First-principles data

r²SCAN+rVV10 predicts that ordered GeS0.5Se0.5 (space group Pmn21) ((010) biaxial strain, ε = +0.8%) has a longest S bond length in the first coordination shell of 2.459 Å. HSE06+D3 predicts that C10H8N2S2 (space group P21/c) (external pressure of 1.5 GPa) has a longest S bond length in the first coordination shell of 1.734 Å and a ΔV/V of -9.650 %. r²SCAN+D3(BJ) gives PtNb2S4Se2 (space group C2/m) (+1.2% biaxial strain in the (010) plane) a longest S bond length in the first coordination shell of 2.619 Å and an ε_zz (z normal to the (010) plane) of -0.304 %. HSE06 hybrid DFT predicts that Ba2ZnS3 (space group Pnma) ((001) biaxial strain, ε = +0.8%) has a longest S bond length in the first coordination shell of 2.467 Å and an ε_zz (z normal to the (001) plane) of -0.589 %. r²SCAN+D3(BJ) gives TiZr2S5Se (space group Cm) ((001) biaxial strain, ε = -2.25%) a longest S bond length in the first coordination shell of 2.574 Å and an ε_zz (z normal to the (001) plane) of 1.498 %. r2SCAN meta-GGA gives Sr2Bi2S7 (space group Imma) (at 2 GPa) (remark: doubtful: the cell's symmetry or starting geometry may have kept it from a lower structure) a longest S bond length in the first coordination shell of 3.126 Å and a ΔV/V of -3.285 %. r2SCAN meta-GGA gives Sn4Zn2S3Se3 (space group C2/m) (at 4.5 GPa) a longest S bond length in the first coordination shell of 2.863 Å and a ΔV/V of -8.071 %. r2SCAN meta-GGA gives Cd5BeS3Te3 (space group Cm) (-1.2% biaxial strain in the (001) plane) a longest S bond length in the first coordination shell of 2.570 Å and an ε_zz (z normal to the (001) plane) of 1.398 %. r2SCAN meta-GGA gives molybdenum(III) sulfide (space group P21/m) (uniaxial strain ε = +1% along [010]) a longest S bond length in the first coordination shell of 2.690 Å. r2SCAN meta-GGA gives PbGe2SSe2 (space group Imm2) (external pressure of 6 GPa) a longest S bond length in the first coordination shell of 2.808 Å and a ΔV/V of -11.59 %. r²SCAN+D3(BJ) predicts that cyclododecasulfur (elemental sulfur) (external pressure of 1.5 GPa) has a longest S bond length in the first coordination shell of 2.049 Å and a ΔV/V of -9.179 %. r2SCAN meta-GGA gives InS (space group Pnnm) a longest S bond length in the first coordination shell of 2.559 Å.